Simulation summary

ZnSbAs in P3m1, -1.5% biaxial strain in the (0001) plane by r2SCAN → calculated VBM–CBM gap 0.00 eV
PdCaPO$_6$ in P312, at the lattice parameters of BaPdPO$_6$ by SevenNet-0 (machine-learned potential) → bulk modulus B$_0$ 52 GPa
MnK$_2$S$_2$ in Ibam, ε_[100] = -0.75%, uniaxial by r2SCAN (remark: doubtful) → conduction-band effective mass 3.26 m₀
Ni3CuInBi in P3m1 by PET-OMat-S (machine-learned potential) → atomic volume 15.1 Å^3/atom